{"compound": "SrAuO2", "space_group": "#12", "method": "r2SCAN+D4", "static dielectric constant": 13.7}